| compound | case | theory | remark | result |
|---|---|---|---|---|
| amorphous indium gallium zinc oxide with an atomic ratio of In:Ga:Zn = 3:2:1 | O atom (bonded to 1 In and 2 Ga at 1.82 to 2.10 Å), non-defective cell, melt-quench realization 4 | r2SCAN with semicore states | such values missed their lab check; a learned potential made the glass | ¹⁷O NMR quadrupolar coupling parameter C_Q 4.82 MHz |
| amorphous indium gallium zinc oxide with an atomic ratio of In:Ga:Zn = 1:4:1 | O atom (bonded to 1 In and 3 Ga; 2.94 Å from the defect) at an O vacancy holding one H (charge -1; as H on metal; the missing O was bonded to 1 In and 2 Ga; nearest metals In at 1.8 Å, Ga at 1.8 Å, Ga at 2.4 Å, Ga at 3.2 Å and Ga at 3.3 Å) | HSE06 on r2SCAN geometries | such values missed their lab check; a learned potential made the glass; metals trap two of the electrons, and in HSE06 such forms are almost never as stable as charge +1 | ¹⁷O NMR quadrupolar coupling parameter C_Q 3.87 MHz |
| amorphous Ga-Zn mixed oxide with a molar Ga-to-Zn ratio of 2:1 | O atom (bonded to 2 Ga and 1 Zn; to 2 Ga without the defect; 3.55 Å from the defect) at an O vacancy holding one H (charge +1; as H on metal; the missing O was bonded to 2 Ga and 1 Zn; nearest metals Ga at 1.7 Å, Zn at 3.0 Å, Ga at 3.0 Å, Ga at 3.2 Å and Ga at 3.5 Å) | HSE06 on r2SCAN geometries | such values missed their lab check; a learned potential made the glass; includes a lasting rearrangement of the glass | ¹⁷O NMR quadrupolar coupling parameter C_Q 6.16 MHz |
| amorphous Ga-Zn mixed oxide with a molar Ga-to-Zn ratio of 1:5 | O atom (bonded to 4 Zn; 3.95 Å from the defect) at an O vacancy holding one H (charge -1; as H on metal; the missing O was bonded to 1 Ga and 3 Zn; nearest metals Ga at 1.6 Å, Zn at 1.7 Å, Zn at 2.1 Å, Zn at 2.2 Å and Zn at 3.0 Å) | LAK on r2SCAN geometries | such values missed their lab check; a learned potential made the glass; it may ionize in a larger cell; metals trap two of the electrons, and in HSE06 such forms are almost never as stable as charge +1 | ¹⁷O NMR quadrupolar coupling parameter C_Q 2.40 MHz |
| amorphous Ga2O3 | O atom (bonded to 3 Ga; to 4 Ga without the defect; 1.97 Å from the defect) at an O vacancy (charge 0; the missing O was bonded to 3 Ga; nearest metals Ga at 2.1 Å, Ga at 2.1 Å, Ga at 2.3 Å, Ga at 3.0 Å and Ga at 3.2 Å) | r2SCAN | such values missed their lab check; a learned potential made the glass | ¹⁷O NMR quadrupolar coupling parameter C_Q 4.93 MHz; electric field gradient asymmetry parameter 0.60 |
| amorphous indium gallium zinc oxide with an atomic ratio of In:Ga:Zn = 5:1:6 | O atom (bonded to 2 In and 2 Zn; 3.29 Å from the defect) at an O vacancy with one H 3.3 Å away (charge -1; as H on metal; the missing O was bonded to 2 In and 2 Zn; the metals nearest to the vacant site are In at 1.6 Å, Zn at 1.8 Å, Zn at 2.0 Å, Zn at 2.3 Å and Zn at 3.6 Å) | HSE06 on r2SCAN geometries | such values missed their lab check; a learned potential made the glass; it may ionize in a larger cell; metals trap two of the electrons, and in HSE06 such forms are almost never as stable as charge +1 | ¹⁷O NMR quadrupolar coupling parameter C_Q 2.66 MHz |
| amorphous indium gallium zinc oxide with an atomic ratio of In:Ga:Zn = 1:1:2 | O atom (bonded to 2 In and 1 Ga; 3.56 Å from the defect) at an O vacancy holding one H (charge -1; as H on metal; the missing O was bonded to 1 In, 1 Ga and 2 Zn; nearest metals In at 1.6 Å, Ga at 1.6 Å, Zn at 2.5 Å, Ga at 2.9 Å and Zn at 2.9 Å) | HSE06 on r2SCAN geometries | such values missed their lab check; a learned potential made the glass; metals trap two of the electrons, and in HSE06 such forms are almost never as stable as charge +1; the sign means little, as η is near 1 | ¹⁷O NMR quadrupolar coupling parameter C_Q 4.38 MHz |
| amorphous In-Zn mixed oxide with a molar In-to-Zn ratio of 1:2 | O atom (bonded to 2 In and 2 Zn; 2.30 Å from the defect) at an O vacancy holding two H (charge +2; as one H on metal and a hydroxyl; the missing O was bonded to 2 In and 2 Zn; nearest metals Zn at 1.9 Å, In at 2.4 Å, Zn at 2.7 Å, In at 2.7 Å and Zn at 3.1 Å) | LAK on r2SCAN geometries | such values missed their lab check; a learned potential made the glass | ¹⁷O NMR quadrupolar coupling parameter C_Q -1.47 MHz |
| amorphous In-Ga mixed oxide with a molar In-to-Ga ratio of 2:1 | O atom (bonded to 4 In; to 3 In without the defect; 3.80 Å from the defect) at an O vacancy with one H 2.6 Å away (charge -1; as H on metal; the missing O was bonded to 3 In and 1 Ga; the metals nearest to the vacant site are In at 1.7 Å, Ga at 2.2 Å, In at 2.2 Å, Ga at 2.5 Å and Ga at 3.5 Å) | HSE06 on r2SCAN geometries | such values missed their lab check; a learned potential made the glass; metals trap two of the electrons, and in HSE06 such forms are almost never as stable as charge +1 | ¹⁷O NMR quadrupolar coupling parameter C_Q 3.29 MHz |
| amorphous indium gallium zinc oxide with an atomic ratio of In:Ga:Zn = 1:1:4 | O atom (bonded to 1 In and 2 Zn; 2.73 Å from the defect) at interstitial H (charge -1; as a hydroxyl; nearest metals Zn at 2.5 Å, Zn at 2.5 Å, Zn at 2.5 Å, Zn at 2.8 Å and Ga at 3.2 Å) | r2SCAN | such values missed their lab check; a learned potential made the glass; it may ionize in a larger cell; metals trap two of the electrons, and in HSE06 such forms are almost never as stable as charge +1 | ¹⁷O NMR quadrupolar coupling parameter C_Q 3.95 MHz; electric field gradient asymmetry parameter 0.85 |
| amorphous In-Zn mixed oxide with a molar In-to-Zn ratio of 1:1 | O atom (bonded to 1 In and 3 Zn; 3.91 Å from the defect) at an O vacancy holding two H (charge +2; as one H on metal and a hydroxyl; the missing O was bonded to 3 In and 1 Zn; nearest metals Zn at 1.8 Å, In at 2.2 Å, In at 2.3 Å, In at 2.8 Å and In at 3.0 Å) | LAK on r2SCAN geometries | such values missed their lab check; a learned potential made the glass | ¹⁷O NMR quadrupolar coupling parameter C_Q -2.70 MHz |
| amorphous In-Zn mixed oxide with a molar In-to-Zn ratio of 1:3 | O atom (bonded to 4 Zn at 1.92 to 2.19 Å), non-defective cell, melt-quench realization 6 | r2SCAN with semicore states | such values missed their lab check; a learned potential made the glass | ¹⁷O NMR quadrupolar coupling parameter C_Q 3.58 MHz |
| amorphous Ga-Zn mixed oxide with a molar Ga-to-Zn ratio of 5:1 | O atom (bonded to 3 Ga at 1.85 to 1.91 Å), non-defective cell, melt-quench realization 4 | r2SCAN with semicore states | such values missed their lab check; a learned potential made the glass | ¹⁷O NMR quadrupolar coupling parameter C_Q 5.51 MHz |
| amorphous In-Zn mixed oxide with a molar In-to-Zn ratio of 1:5 | O atom (bonded to 4 Zn; 2.50 Å from the defect) at an O vacancy with one H 4.0 Å away (charge -1; as H on metal; the missing O was bonded to 4 Zn; the metals nearest to the vacant site are In at 1.9 Å, Zn at 2.0 Å, Zn at 2.0 Å, Zn at 2.0 Å and In at 3.2 Å) | LAK on r2SCAN geometries | such values missed their lab check; a learned potential made the glass; it may ionize in a larger cell; metals trap two of the electrons, and in HSE06 such forms are almost never as stable as charge +1; the sign means little, as η is near 1 | ¹⁷O NMR quadrupolar coupling parameter C_Q 2.72 MHz |
| amorphous Ga-Zn mixed oxide with a molar Ga-to-Zn ratio of 1:2 | O atom (bonded to 1 Ga and 2 Zn; 3.93 Å from the defect) at interstitial H (charge +1; as a hydroxyl; nearest metals Zn at 2.3 Å, Zn at 2.4 Å, Ga at 2.5 Å, Zn at 2.5 Å and Zn at 2.5 Å) | r2SCAN | such values missed their lab check; a learned potential made the glass | ¹⁷O NMR quadrupolar coupling parameter C_Q -4.20 MHz; electric field gradient asymmetry parameter 0.84 |
| amorphous In-Ga-Zn oxide (In:Ga:Zn = 2:1:1) | O atom (bonded to 1 In, 1 Ga and 2 Zn at 1.88 to 2.23 Å), defect-free, quenched sample 8 | r2SCAN with semicore states | such values missed their lab check; a learned potential made the glass | ¹⁷O NMR quadrupolar coupling parameter C_Q 4.01 MHz |
| amorphous indium gallium zinc oxide with an atomic ratio of In:Ga:Zn = 2:3:1 | O atom (neighbours Ga at 1.86 Å (which has 4 O), In at 2.04 Å (5 O), In at 2.31 Å (5 O); 1.98 Å from the defect) at an O vacancy (charge +2; the missing O was bonded to 1 In and 2 Ga; nearest metals Ga at 2.2 Å, In at 2.2 Å, Ga at 2.8 Å, Zn at 3.0 Å and In at 3.1 Å) | r2SCAN | such values missed their lab check; a learned potential made the glass | ¹⁷O NMR quadrupolar coupling parameter C_Q 6.73 MHz; electric field gradient asymmetry parameter 0.12 |
| amorphous indium gallium zinc oxide with an atomic ratio of In:Ga:Zn = 2:1:3 | O atom (bonded to 1 In and 2 Zn; 3.74 Å from the defect) at an O vacancy with one H 3.6 Å away (charge -1; as H on metal; the missing O was bonded to 1 In, 2 Ga and 1 Zn; the metals nearest to the vacant site are Ga at 1.3 Å, In at 1.7 Å, Zn at 2.7 Å, Ga at 3.1 Å and Zn at 3.3 Å) | LAK on r2SCAN geometries | such values missed their lab check; a learned potential made the glass; metals trap two of the electrons, and in HSE06 such forms are almost never as stable as charge +1 | ¹⁷O NMR quadrupolar coupling parameter C_Q 4.30 MHz |
| amorphous In-Ga-Zn oxide (In:Ga:Zn = 1:3:2) | O atom (bonded to 2 Ga and 1 Zn; 2.94 Å from the defect) at an O vacancy (charge +2; the missing O was bonded to 1 In and 2 Ga; nearest metals In at 2.2 Å, Ga at 2.4 Å, Ga at 2.8 Å, Ga at 2.9 Å and Zn at 3.0 Å) | HSE06 on r2SCAN geometries | such values missed their lab check; a learned potential made the glass | ¹⁷O NMR quadrupolar coupling parameter C_Q 5.65 MHz |
| amorphous indium gallium zinc oxide with an atomic ratio of In:Ga:Zn = 10:1:1 | O atom (bonded to 3 In; 2.85 Å from the defect) at an O vacancy with one H 2.1 Å away (charge -1; as H on metal; the missing O was bonded to 3 In and 1 Zn; the metals nearest to the vacant site are In at 1.6 Å, In at 1.8 Å, Zn at 2.4 Å, In at 2.8 Å and In at 3.5 Å) | LAK on r2SCAN geometries | such values missed their lab check; a learned potential made the glass; it may ionize in a larger cell; metals trap two of the electrons, and in HSE06 such forms are almost never as stable as charge +1 | ¹⁷O NMR quadrupolar coupling parameter C_Q 2.56 MHz |
| amorphous Ga-Zn mixed oxide with a molar Ga-to-Zn ratio of 1:1 | O atom (bonded to 1 Ga and 3 Zn at 1.90 to 2.03 Å), non-defective cell, melt-quench realization 7 | r2SCAN with semicore states | such values missed their lab check; a learned potential made the glass | ¹⁷O NMR quadrupolar coupling parameter C_Q -2.60 MHz |
| amorphous In-Ga-Zn oxide (In:Ga:Zn = 2:1:2) | O atom (bonded to 1 In, 1 Ga and 2 Zn; 3.26 Å from the defect) at an O vacancy holding one H (charge +1; as H on metal; the missing O was bonded to 1 Ga and 3 Zn; nearest metals Zn at 2.0 Å, Zn at 2.2 Å, Ga at 2.3 Å, Zn at 2.7 Å and Zn at 3.3 Å) | HSE06 on r2SCAN geometries | such values missed their lab check; a learned potential made the glass | ¹⁷O NMR quadrupolar coupling parameter C_Q -2.77 MHz |
| amorphous In-Zn mixed oxide with a molar In-to-Zn ratio of 5:1 | O atom (of a hydroxyl; neighbours Zn at 2.18 Å (which has 5 O), In at 2.27 Å (6 O), In at 2.37 Å (6 O); H at 0.970 Å; 0.97 Å from the defect) at interstitial H (charge -1; as a hydroxyl; nearest metals In at 2.4 Å, Zn at 2.5 Å, In at 2.7 Å, In at 2.9 Å and In at 2.9 Å) | r2SCAN | such values missed their lab check; a learned potential made the glass; it may ionize in a larger cell; metals trap two of the electrons, and in HSE06 such forms are almost never as stable as charge +1 | ¹⁷O NMR quadrupolar coupling parameter C_Q -6.31 MHz; electric field gradient asymmetry parameter 0.41 |
| amorphous In-Zn mixed oxide with a molar In-to-Zn ratio of 2:1 | O atom (bonded to 2 In and 1 Zn; 3.35 Å from the defect) at interstitial H (charge -1; as a hydroxyl; nearest metals In at 2.4 Å, In at 2.5 Å, Zn at 2.6 Å, In at 2.7 Å and In at 2.8 Å) | HSE06 on r2SCAN geometries | such values missed their lab check; a learned potential made the glass; it may ionize in a larger cell; metals trap two of the electrons, and in HSE06 such forms are almost never as stable as charge +1; includes a lasting rearrangement of the glass; the sign means little, as η is near 1 | ¹⁷O NMR quadrupolar coupling parameter C_Q -4.38 MHz |